First-principles data

compound	system	functional	remark	Bader atomic charge of Hf [e]	total Bader charge of the ligands [e]	Δz of the Hf atom (positive outward) [angstrom]	shortest hafnium–surface bond length [angstrom]	no. of Hf-surface bonds left
amorphous HfO2 with 6.7 F per nm²	top Hf atom (originally bonded to 5 F and 1 O) carrying 3 I (the surface has 3 F fewer), 1.19 nm² cell	r2SCAN+rVV10	a state may be metastable; one patch of a glass that a learned potential made; the surface is metastable, as it has a lower form	2.50	-1.80	0.21	1.88	3
HfF4(100) + 1 HfF4 unit	added Hf atom (originally bonded to 6 F) carrying 1 acac (the surface has 1 F fewer), 1.52 nm² cell	r2SCAN+rVV10	-	2.85	-0.53	0.39	2.01	3